LAK on r2SCAN geometries predicts that a Ga atom (bonded to 5 O; to 4 O without the defect; 3.57 Å from the defect) at interstitial H (charge -1; as a hydroxyl; nearest metals Zn at 2.4 Å, Ga at 2.4 Å, Ga at 2.8 Å, Ga at 3.4 Å and Ga at 3.6 Å) in amorphous InGaZnO4 (cooled at 270 K/ps) (remark: such values missed their lab check; a learned potential made the glass; metals trap two of the electrons, and in HSE06 such forms are almost never as stable as charge +1; includes a lasting rearrangement of the glass) has a quadrupole coupling C_Q of ⁷¹Ga of -25.3 MHz.